crystal	system	theory	remark	result
W (110), bare	HfCl4 adsorbed on a full inhibitor layer of ethanethiol (bound by EtSH → C2H5S* + ½ H2; 6.1 per nm²), less one molecule per cell,, in-plane cell area 1.48 nm²	transition-state theory on optB88-vdW//r2SCAN+rVV10	not checked against measurements; it binds more strongly between the inhibitors; rates may be too high at low temperature; with estimated vibrations	Arrhenius activation energy for molecular desorption (250 °C) 0.37 eV; log10 of the rate coefficient for molecular desorption in s⁻¹ at 150 °C 12.0; log10 of the rate coefficient for molecular desorption in s⁻¹ at 250 °C 12.9
amorphous Si3N4 with 4.3×10¹⁴ cm⁻² NH2 and 4.3×10¹⁴ cm⁻² NH	butyltrihydroxysilane adsorbed, in-plane cell area 1.16 nm²	transition-state theory on rev-vdW-DF2//r2SCAN+rVV10	not checked against measurements; one patch of a glass that a learned potential made; the slab has a lower form	Arrhenius activation energy for molecular desorption (250 °C) 1.22 eV; log10 of the rate coefficient for molecular desorption in s⁻¹ at 150 °C 5.7; log10 of the rate coefficient for molecular desorption in s⁻¹ at 250 °C 8.4; log10 of the rate coefficient for molecular desorption in s⁻¹ at 350 °C 10.3; log10 of the rate coefficient for molecular desorption in s⁻¹ at 450 °C 11.7
Ru (0001), bare	methanethiol adsorbed, in-plane cell area 1.01 nm²	transition-state theory on r2SCAN+rVV10	-	Arrhenius activation energy for molecular desorption (250 °C) 1.70 eV; log10 of the pre-exponential factor for molecular desorption in s⁻¹ at 250 °C 17.2; log10 of the rate coefficient for molecular desorption in s⁻¹ at 150 °C -3.0; log10 of the rate coefficient for molecular desorption in s⁻¹ at 250 °C 0.9; log10 of the rate coefficient for molecular desorption in s⁻¹ at 350 °C 3.5; log10 of the rate coefficient for molecular desorption in s⁻¹ at 450 °C 5.3
amorphous Al2O3 with 7.2 OH per nm²	H2O adsorbed on a full inhibitor layer of bis(dimethylamino)dimethylsilane (bound by SiMe2(NMe2)2 + H* → SiC4H12N* + C2H7N; 1.8 per nm²), 1.11 nm² cell	transition-state theory on HSE06-D3(BJ)//r2SCAN+rVV10	r2SCAN+rVV10 missed its lab check on layers' densities and losses; one patch of a glass that a learned potential made; the slab has a lower form	Arrhenius activation energy for molecular desorption (250 °C) 0.62 eV; log10 of the rate coefficient for molecular desorption in s⁻¹ at 150 °C 9.6; log10 of the rate coefficient for molecular desorption in s⁻¹ at 250 °C 11.0; log10 of the rate coefficient for molecular desorption in s⁻¹ at 350 °C 11.9; log10 of the rate coefficient for molecular desorption in s⁻¹ at 450 °C 12.6
amorphous SiO2 with 4.1 OH/nm²	(cyclopentadienyl)trimethoxohafnium adsorbed on a full inhibitor layer of bis(dimethylamino)dimethylsilane (bound by SiMe2(NMe2)2 + H* → SiC4H12N* + C2H7N; 2.1 per nm²), less one molecule per cell,, in-plane cell area 1.45 nm²	transition-state theory on optB88-vdW//r2SCAN+rVV10	not checked against measurements; one patch of a glass that a learned potential made; the reference layer relaxed to a lower form; the slab has a lower form; with estimated vibrations	Arrhenius activation energy for molecular desorption (250 °C) 1.04 eV; log10 of the rate coefficient for molecular desorption in s⁻¹ at 150 °C 5.9; log10 of the rate coefficient for molecular desorption in s⁻¹ at 250 °C 8.3; log10 of the rate coefficient for molecular desorption in s⁻¹ at 350 °C 9.9
monoclinic ZrO2(-111), hydroxylated (4.5 bridging OH per nm²)	MoO2Cl2 adsorbed on a full inhibitor layer of acetylacetone (enol) (bound by Hacac + OH* → C5H7O2* + H2O; 3.0 per nm²), less one molecule per cell,, in-plane cell area 1.33 nm²	transition-state theory on ωB97M-V//r2SCAN+rVV10	not checked against measurements; the reference layer relaxed to a lower form; with estimated vibrations	Arrhenius activation energy for molecular desorption (400 °C) 1.47 eV; log10 of the rate coefficient for molecular desorption in s⁻¹ at 250 °C 4.5; log10 of the rate coefficient for molecular desorption in s⁻¹ at 400 °C 7.7; log10 of the rate coefficient for molecular desorption in s⁻¹ at 550 °C 9.7
amorphous HfO2 with 6.7 OH/nm²	butanoic acid adsorbed, in-plane cell area 1.19 nm²	transition-state theory on HSE06-D3(BJ)//r2SCAN+rVV10	not checked against measurements; one patch of a glass that a learned potential made	Arrhenius activation energy for molecular desorption (250 °C) 1.53 eV; log10 of the rate coefficient for molecular desorption in s⁻¹ at 150 °C 0.3; log10 of the rate coefficient for molecular desorption in s⁻¹ at 250 °C 3.7; log10 of the rate coefficient for molecular desorption in s⁻¹ at 350 °C 6.1; log10 of the rate coefficient for molecular desorption in s⁻¹ at 450 °C 7.8
Mo (110), bare	MoOF4 adsorbed on a full inhibitor layer of bis(dimethylamino)dimethylsilane (bound by SiMe2(NMe2)2 → SiC6H17N2* + ½ H2; 2.0 per nm²), less one molecule per cell,, in-plane cell area 1.54 nm²	transition-state theory on optB88-vdW//r2SCAN+rVV10	not checked against measurements; with estimated vibrations	Arrhenius activation energy for molecular desorption (400 °C) 3.94 eV; log10 of the rate coefficient for molecular desorption in s⁻¹ at 250 °C -20.8; log10 of the rate coefficient for molecular desorption in s⁻¹ at 400 °C -12.3; log10 of the rate coefficient for molecular desorption in s⁻¹ at 550 °C -7.0